Simulation summary

r2SCAN with the RPA's correction run on CaSbSi₂Sr₄ (I4/mcm), neutral vacancy on the calcium sublattice (V_Ca) finished: RPA-corrected E_f(V_Ca) = 0.99 eV